Simulation summary

compound & space group & method & remark & magnetization M [μ_B/atom] \\
\hline
CrAl3 & I4/mmm & PBEsol & not the ground state & 0.51 \\